Task: estimate the r²SCAN on HSE06 geometries result for Zr on Si's site next to interstitial O in alpha-quartz SiO2 (P3221) (charge +2, spin 1, about C1 symmetry).
Answer: N↑ − N↓ summed over all O atoms 1.98 electrons, N↑ − N↓ summed over all Si atoms 0.02 electrons and N↑ − N↓ summed over all Zr atoms 0.00 electrons

Q: What does r²SCAN on HSE06 geometries give for an O vacancy defect next to an O vacancy defect (VO–VO) in monoclinic zirconia (q = +1, S = 1/2, 4-fold and 3-fold coordinated O sites with mean Zr–O distances of 2.21 and 2.09 Å, approximate C1 symmetry)?
A: The N↑ − N↓ summed over all O atoms is 0.31 electrons and the N↑ − N↓ summed over all Zr atoms is 0.69 electrons.